When a (11-20)-oriented surface of rhombohedral potassium uranium fluoride (KUF6) in R-3, rhombohedral (film thickness 3.8 Å) is calculated with LDA+U, the electron affinity is 4.52 eV.
When a sheet of Bi2Sb2S3Te3 in Pm (2 layers) is calculated with HSE06+D3(BJ), the electron affinity is 4.54 eV.
When Cu-site Cd (Cd(Cu)) in a sheet of CuC4N2H4Cl2 (substituted fraction x = 1/4) is calculated with GGA-PBEsol (remark: doubtful: the cells may be in different spin or electronic states, so their differences needn't come from the stated change), the electron affinity is 4.99 eV.
We ran TASK on a (110)-oriented surface of orthorhombic Ag2GeTe3 in Cmc21, orthorhombic (film thickness 19.8 Å) and found that its electron affinity is 4.32 eV.
When a (010)-oriented surface of orthorhombic beryllium zinc sulfide (BeZn2S3) in Imm2, orthorhombic (film thickness 21.9 Å) is calculated with r2SCAN+D3(BJ)-ATM, the electron affinity is 2.86 eV.
We ran LDA on a (10-10)-oriented surface of trigonal gallium aluminum arsenide (Ga2AlAs3) in P31m, trigonal (film thickness 18.0 Å) and found that its electron affinity is 4.24 eV.
When a (001)-oriented surface of monoclinic sodium copper zirconium sulfide (Na2Cu2ZrS4) in C2/m, monoclinic (film thickness 19.5 Å) is calculated with vdW-DF-cx, the electron affinity is 2.76 eV.
We ran GGA-PBEsol on a (100)-oriented surface of monoclinic indium gallium aluminum nitride (In2Ga2AlN5) in C2, monoclinic (film thickness 14.8 Å) and found that its electron affinity is 5.30 eV.